First-principles data

When the etch step (*Si)2(*SiH)SiH + HCl(g) → (*Si)2SiHCl + *SiH2 (HCl breaking the Si-Si dimer bond; doped with As; As in place of a subsurface Si, two bonds from the site) on Si(100)-(2×1), with one H on each dimer atom (1.18 nm² cell) is calculated with transition-state theory on rev-vdW-DF2//r²SCAN+rVV10 (remark: r2SCAN+rVV10 missed its lab check on barriers; a state is metallic, and so sensitive to the k-mesh; for very heavy doping, and the dopant's effect is uncertain by about 0.1 eV), the log₁₀ of the barrier-crossing rate (s⁻¹ per free site) from the gas phase at 25 °C and 1 Torr is -10.8, the log₁₀ of the barrier-crossing rate (s⁻¹ per free site) from the gas phase at 250 °C and 1 Torr is -4.4, the log₁₀ of the barrier-crossing rate (s⁻¹ per free site) from the gas phase at 600 °C and 1 Torr is -0.9 and the log₁₀ of the surface reaction rate constant k (s⁻¹) from the adsorbed state at 25 °C is -4.0.
When the reaction Si-H* + MoO2Cl2 → Si-MoO2Cl* + HCl (ligand exchange on a hydrogen-ended surface) on Si0.5Ge0.5(100)-(2×1) slab whose dimer atoms each carry one H (cell cross-section 1.22 nm² parallel to the surface) is calculated with transition-state theory on HSE06-D3(BJ)//r²SCAN+rVV10 (remark: not checked against measurements; one random arrangement of the alloy), the log10 r (r in s⁻¹ per free site), from the gas phase at 1 Torr and 100 °C is -6.2, the log10 r (r in s⁻¹ per free site), from the gas phase at 1 Torr and 200 °C is -4.6, the log10 r (r in s⁻¹ per free site), from the gas phase at 1 Torr and 300 °C is -3.6, the log10 r (r in s⁻¹ per free site), from the gas phase at 1 Torr and 400 °C is -2.8, the log10 k (s⁻¹) for barrier crossing from the adsorbed state, 100 °C is -2.5 and the log10 k (s⁻¹) for barrier crossing from the adsorbed state, 200 °C is 0.8.
We ran transition-state theory on RPBE//r²SCAN+rVV10 on the etch step (*O)3HfF + H2O(g) → (*O)2HfF(OH)···*OH (H2O adding across the Hf-O back bond; Hf in place of the reacting Si atom) on α-cristobalite SiO2(101) with 4.9 single silanols per nm² (1.63 nm² cell) (remark: r2SCAN+rVV10 missed its lab check on barriers) and found that its log₁₀ of the barrier-crossing rate (s⁻¹ per free site) from the gas phase at 250 °C and 1 Torr is -0.4, its log₁₀ of the barrier-crossing rate (s⁻¹ per free site) from the gas phase at 600 °C and 1 Torr is 0.7, its log₁₀ of the surface reaction rate constant k (s⁻¹) from the adsorbed state at 25 °C is 1.2, its log₁₀ of the surface reaction rate constant k (s⁻¹) from the adsorbed state at 250 °C is 6.3 and its log₁₀ of the surface reaction rate constant k (s⁻¹) from the adsorbed state at 600 °C is 9.1.